Computed values

AuRuZn2 (space group #123), neutral zinc-on-gold antisite defect, 32-atom simulation cell by PBEsol -> density of electronic states g(E) within roughly 0.4 eV on either side of the Fermi level 0.408 states/eV per atom
As2GaIn2Sb (space group #164) by PET-OMat-S (machine-learned potential) -> bulk modulus B_0 55 GPa
La2NiSn4(010) surface (space group #38), 9.0 Å thick layer by MACE-MPA-0 (machine-learned potential) -> surface energy per unit area 0.88 J/m2
IrLi2Si3 (space group #194) by MACE-MPA-0 (machine-learned potential) (remark: without LO-TO splitting) -> top zone-centre optical mode 381 cm^-1
Ag2HgGeS3Se (space group Cm), (010) surface, 11.9 Å film by PBEsol -> ionization potential (IP) 5.94 eV
MgRh2Si(001) surface (space group #63), 10.5 Å thick layer by r2SCAN -> average nearest-neighbor distance 2.426 angstrom, slab thickness between the outermost nuclei 9.754 angstrom, minimum interatomic distance 2.277 angstrom
PdAu4In (space group C2/m) by PBEsol -> formation energy from the elements -0.18 eV atom⁻¹
antifluorite lithium sulphide(110) surface (space group #225), 22.1 Å thick layer by PBEsol -> surface energy per unit area 0.58 J/m2